Computed values

AuPd3Fe2 (No. 123), no spin by LDA => density of states within about 0.4 eV of the Fermi energy 1.860 states/eV per atom
Ru4NiCu3Al8 (Amm2), -1% biaxial strain in the (010) plane by PBEsol => density of states within about 0.4 eV of the Fermi energy 0.360 states/eV per atom, E(ε) − E(0) 2.460 meV/atom, mean in-plane stress (negative in compression) -2.927 GPa